[DFT-PBE] BiTiBaKO6 (F-43m), external pressure of 12 GPa: volume per atom = 12.9 Å³ per atom
[MACE-MPA-0 (machine-learned potential)] Al3InPd2 (Fmm2), (100) in-plane biaxial strain of -2%: volume per atom = 16.8 Å³ per atom